- Pb4AtI7 (Cm, monoclinic): hybrid DFT (HSE06) (remark: doubtful: it includes the strain energy of another functional's geometry) energy of mixing from PbAt2 and PbI2 in the P63mc structure 0.143 meV/atom
- PbAtI (Cm, monoclinic): DFT (r2SCAN) (remark: doubtful: it includes the strain energy of another functional's geometry) energy of mixing from PbAt2 and PbI2 in the P63mc structure 0.198 meV/atom